r2SCAN+rVV10 gives monoclinic NbS2Cl2 (C2/m) an electron DOS mass of 2.94 m₀, an electron effective mass in the lightest direction of 1.30 m₀, an electron effective mass in the heaviest direction of 3.09 m₀, a vertical energy gap from the conduction band edge to the next band up of 0.65 eV, a m*_DOS,h of 4.06 m₀ and a hole effective mass in the lightest direction of 1.00 m₀.

r²SCAN predicts that NaGeP (R3m) has an electron DOS mass of 0.973 m₀, an electron effective mass in the lightest direction of 0.239 m₀, an electron effective mass in the heaviest direction of 0.457 m₀, a vertical energy gap from the conduction band edge to the next band up of 2.09 eV, a m*_DOS,h of 3.574 m₀ and a hole effective mass in the lightest direction of 0.18 m₀.

r²SCAN predicts that tetragonal ordered Hg0.5Cd0.5I2 (P-4m2) has an electron DOS mass of 0.28 m₀, an electron effective mass in the lightest direction of 0.27 m₀, an electron effective mass in the heaviest direction of 0.34 m₀, a vertical energy gap from the conduction band edge to the next band up of 1.51 eV, a m*_DOS,h of 2.35 m₀ and a hole effective mass in the lightest direction of 1.06 m₀.

r2SCAN+rVV10 predicts that InSiHS (P-3m1) has an electron DOS mass of 0.50 m₀, an electron effective mass in the lightest direction of 0.26 m₀, an electron effective mass in the heaviest direction of 40.04 m₀, a vertical energy gap from the conduction band edge to the next band up of 0.46 eV, a m*_DOS,h of 1.61 m₀ and a hole effective mass in the lightest direction of 0.34 m₀.

r²SCAN predicts that monoclinic SrBON (P21/c) has an electron DOS mass of 0.66 m₀, an electron effective mass in the lightest direction of 0.49 m₀, an electron effective mass in the heaviest direction of 0.97 m₀, a vertical energy gap from the conduction band edge to the next band up of 0.73 eV, a m*_DOS,h of 8.96 m₀ and a hole effective mass in the lightest direction of 3.82 m₀.

r2SCAN+rVV10 gives tetragonal InSn2I5 (I4/mcm) an electron DOS mass of 0.88 m₀, an electron effective mass in the lightest direction of 0.22 m₀, a vertical energy gap from the conduction band edge to the next band up of 1.02 eV, a m*_DOS,h of 2.31 m₀, a hole effective mass in the lightest direction of 0.68 m₀ and a largest principal effective mass of holes of 0.81 m₀.

r²SCAN predicts that orthorhombic NaTi2N3 (Cmcm) has an electron DOS mass of 0.51 m₀, an electron effective mass in the lightest direction of 0.09 m₀, an electron effective mass in the heaviest direction of 7.52 m₀, a vertical energy gap from the conduction band edge to the next band up of 1.57 eV, a m*_DOS,h of 0.48 m₀ and a hole effective mass in the lightest direction of 0.09 m₀.

r²SCAN predicts that trigonal SbAsTe3 (P-3m1) has an electron DOS mass of 0.72 m₀, a r2SCAN conduction-band effective mass in the lightest direction of 0.12 m₀, a largest principal electron effective mass (r²SCAN) of 0.21 m₀, a vertical energy gap from the conduction band edge to the next band up of 0.43 eV, a m*_DOS,h of 0.43 m₀ and a hole effective mass in the lightest direction of 0.33 m₀.

r²SCAN gives WMoSe4 (P-6m2) an electron DOS mass of 2.31 m₀, an electron effective mass in the lightest direction of 0.57 m₀, an electron effective mass in the heaviest direction of 8.88 m₀, a vertical energy gap from the conduction band edge to the next band up of 0.32 eV, a m*_DOS,h of 1.02 m₀ and a hole effective mass in the lightest direction of 1.00 m₀.

r2SCAN+rVV10 predicts that monoclinic GeIrSe (P21/c) has an electron DOS mass of 1.24 m₀, an electron effective mass in the lightest direction of 0.78 m₀, an electron effective mass in the heaviest direction of 1.80 m₀, a vertical energy gap from the conduction band edge to the next band up of 0.88 eV, a m*_DOS,h of 1.12 m₀ and a hole effective mass in the lightest direction of 0.44 m₀.

r2SCAN+rVV10 gives cubic HfSeS (F-43m) an electron DOS mass of 0.497 m₀, an electron effective mass in the lightest direction of 0.33 m₀, an electron effective mass in the heaviest direction of 0.332 m₀, a vertical energy gap from the conduction band edge to the next band up of 0.00 eV, a m*_DOS,h of 1.434 m₀ and a hole effective mass in the lightest direction of 0.71 m₀.

r2SCAN+rVV10 gives tetragonal InSn2Br5 (I4/mcm) an electron DOS mass of 1.15 m₀, an electron effective mass in the lightest direction of 0.31 m₀, a vertical energy gap from the conduction band edge to the next band up of 0.87 eV, a m*_DOS,h of 4.17 m₀, a hole effective mass in the lightest direction of 0.98 m₀ and a largest principal effective mass of holes of 1.31 m₀.